monoclinic PaAcBa$_{2}$N$_{4}$ [P2/m] was studied in DFT-r2SCAN, where its mean Bader basin volume (Ba) equals 25.4 Å³, its mean Bader basin volume (Ac) equals 22.8 Å³, its mean Bader basin volume (Pa) equals 17.9 Å³ and its mean Bader basin volume (N) equals 17.3 Å³.
CsRb3Hg2Pb2 [Pm] was studied in DFT-r2SCAN, where its nearest neighbours (Hg–Pb) equals 2.86 Å, its nearest neighbours (Rb–Hg) equals 3.88 Å, its nearest neighbours (Rb–Pb) equals 3.89 Å and its nearest neighbours (Cs–Rb) equals 3.93 Å.
Hg2CdF8 [P-1] was studied in r²SCAN+rVV10, where its electron mass (at 5° from b) equals 1.8 m_e, its electron mass (at 13° from c) equals 5.8 m_e and its electron mass (at 4° from the normal to the bc plane) equals 29 m_e.
monoclinic (NH$_{3}$OH)$_{2}$SiF$_{6}$·2H$_{2}$O [C2/c] was studied in r²SCAN+rVV10 shifted to the HSE06 gap, where its refractive index at long wavelengths equals 1.44, its electronic permittivity equals 2.09, its refractive index at 589 nm equals 1.45, its birefringence at long wavelengths equals 0.044, its birefringence at 589 nm equals 0.045 and its Abbe number equals 110.
tetragonal ZnRuCoTi [P4mm] was studied in DFT-r2SCAN, where its log moment slope with log volume equals 2.45 and its hydrostatic bulk modulus equals 178 GPa.
Within DFT-r2SCAN, hexagonal FeSc$_{6}$As$_{2}$ [P$\bar{6}$2m] is found to have an electrons per atom (filled shells, Sc 3d) of 1.9, a band centre from the Fermi level (filled shells, Sc 3d) of -1.64 eV, an electrons per atom (filled shells, Fe 3d) of 6.8, a band centre from the Fermi level (filled shells, Fe 3d) of -2.42 eV, an electrons per atom (filled shells, As 4s) of 1.6 and a band centre from the Fermi level (filled shells, As 4s) of -11.48 eV.
Within DFT-r2SCAN, V7W2Mo2 [C2/m] is found to have a mean Bader basin volume (V) of 11.4 Å³, a mean Bader basin volume (W) of 20.0 Å³ and a mean Bader basin volume (Mo) of 18.0 Å³.
trigonal Mg$_{2}$SrN$_{2}$ [P$\bar{3}$m1] was studied in GW (G0W0 from r²SCAN), where its theoretical least direct gap equals 3.36 eV, its quasiparticle weight at valence top equals 0.75, its quasiparticle weight at conduction bottom equals 0.81, its theoretical band gap with spin-orbit coupling equals 3.35 eV and its theoretical least direct gap with spin-orbit coupling equals 3.35 eV.
triclinic C$_{12}$H$_{2}$AgBr$_{2}$N$_{4}$ [P$\bar{1}$] was studied in r²SCAN+rVV10, where its electron density of states mass equals 3.0 m_e, its effective density of conduction states at 300 K equals 1.3e+20 per cm³, its distance to the next conduction band equals 2.16 eV, its hole mass equals 2.1 m_e, its hole density of states mass equals 3.7 m_e and its effective density of valence states at 300 K equals 1.8e+20 per cm³.
Within r²SCAN+U+rVV10, monoclinic CoBa$_{2}$Br$_{6}$ [P2$_{1}$/c] is found to have a hole mass (at 17° from a) of 13 m_e, a hole mass (at 17° from the normal to the ab plane) of 17 m_e and a hole mass (along b) of 35 m_e.
Within DFT-r2SCAN, cubic FeCo$_{2}$S$_{4}$ [Fd$\bar{3}$m] is found to have a mean Bader basin volume (Co) of 9.1 Å³, a mean Bader basin volume (Fe) of 12.8 Å³ and a mean Bader basin volume (S) of 19.2 Å³.
Within DFT-r2SCAN, the 99Ru Mössbauer spectrum of ZrRuPtIn [I-4m2] is found to have an isomer shift against Ru metal (Ru) of -0.50 mm/s, a quadrupole coupling (Ru) of 0.07 mm/s, a field gradient Vzz (Ru) of 0.93 ×10²¹ V/m² and a field gradient's asymmetry (Ru) of 0.00.
orthorhombic NiLaBaSe$_{3}$ [Cmcm] was studied in r²SCAN+rVV10, where its electron density of states mass equals 2.2 m_e, its effective density of conduction states at 300 K equals 8e+19 per cm³, its distance to the next conduction band of its spin equals 0.00 eV, its hole mass equals 1.8 m_e, its hole density of states mass equals 1.8 m_e and its effective density of valence states at 300 K equals 6.1e+19 per cm³.
C2H6O2N4 [P21/c] was studied in DFT-HSE06, where its theoretical least direct gap equals 4.22 eV and its theoretical band gap with spin-orbit coupling equals 4.19 eV.
Within DFT-r2SCAN, hexagonal Ni$_{6}$HfGe$_{4}$ [P$\bar{6}$m2] is found to have a theoretical band gap of 0.0 eV.
Within DFT-r2SCAN, trigonal UAcTlO$_{6}$ [P$\bar{3}$1c] is found to have a formation energy of -2.7 eV/atom.
ThAl2 [P6/mmm] was studied in DFT-r2SCAN, where its mean Bader basin volume (Th) equals 26.2 Å³ and its mean Bader basin volume (Al) equals 22.1 Å³.
hexagonal GaPdMg$_{2}$ [P6$_{3}$/mmc] was studied in DFT-r2SCAN, where its states at the Fermi level equals 0.27 per eV per atom.
Within DFT-r2SCAN, triclinic PbLiP$_{3}$O$_{9}$ [P$\bar{1}$] is found to have an electron mass (at 11° from c) of 0.80 m_e, an electron mass (at 4° from the normal to the bc plane) of 1.1 m_e and an electron mass (at 6° from b) of 7.4 m_e.
Within DFT-r2SCAN, rhombohedral VMg$_{2}$Y$_{3}$S$_{8}$ [R$\bar{3}$m] is found to have a bulk modulus of 69 GPa.
Within r²SCAN+rVV10, Na3Ce2PaSe6 [C2/m] is found to have a states at the Fermi level of 0.52 per eV per atom.
Within r²SCAN+rVV10, Ca4BiSbS [I4mm] is found to have a mean Bader basin volume (Ca) of 15.8 Å³, a mean Bader basin volume (Bi) of 63.5 Å³, a mean Bader basin volume (Sb) of 62.0 Å³ and a mean Bader basin volume (S) of 28.6 Å³.
cubic Mn$_{4}$Be$_{3}$Si$_{3}$O$_{12}$S [P$\bar{4}$3n] was studied in r²SCAN+U, where its nearest neighbours (Be–O) equals 1.63 Å, its nearest neighbours (Si–O) equals 1.63 Å, its nearest neighbours (Mn–O) equals 2.07 Å and its nearest neighbours (Mn–S) equals 2.46 Å.
Within DFT-r2SCAN, SrGa4Sn4 [P42/nmc] is found to have a states at the Fermi level per eV per atom of its element (Sr 4d) of 0.22, a states at the Fermi level per eV per atom of its element (Ga 4s) of 0.078, a states at the Fermi level per eV per atom of its element (Ga 4p) of 0.18, a states at the Fermi level per eV per atom of its element (Sn 5s) of 0.070 and a states at the Fermi level per eV per atom of its element (Sn 5p) of 0.30.
Within r²SCAN with spin–orbit coupling, KBr4 [P-1] is found to have a valence spin splitting of 0.00 meV, a valence spin splitting coefficient α of 0.00 eV Å, a conduction spin splitting of 0.00 meV and a conduction spin splitting coefficient α of 0.00 eV Å.
Within r²SCAN+rVV10, NaAsTe2 [C2] is found to have a nearest neighbours (As–Te) of 2.61 Å and a nearest neighbours (Na–Te) of 3.06 Å.
tetragonal SnZn$_{2}$Rh$_{4}$Ti [P4/mmm] was studied in DFT-r2SCAN, where its interband ε2 (0.5 eV) equals 17, its interband ε2 (0.75 eV) equals 18, its interband ε2 (1 eV) equals 21, its interband ε2 (1.25 eV) equals 21, its interband ε2 (1.5 eV) equals 19 and its interband ε2 (2 eV) equals 23.
Within r²SCAN+U, triclinic BiMnB$_{2}$O$_{6}$ [P$\bar{1}$] is found to have a formation energy of -2.2 eV/atom.
NiAsO4·H2O [C2/c] was studied in DFT-HSE06, where its theoretical band gap equals 2.5 eV.
MgNi2 [Fd-3m] was studied in DFT-r2SCAN, where its nearest neighbours (Ni–Ni) equals 2.38 Å and its nearest neighbours (Mg–Ni) equals 2.80 Å.
orthorhombic Sn$_{9}$Eu$_{5}$Li$_{6}$ [Cmcm] was studied in DFT-r2SCAN, where its electrons per atom (filled shells, Sn 5p) equals 3.0 and its band centre from the Fermi level (filled shells, Sn 5p) equals -2.17 eV.
rhombohedral ZnRhBa$_{2}$ [R3m] was studied in r²SCAN+rVV10, where its site moments (Rh) equals 0.05 μB.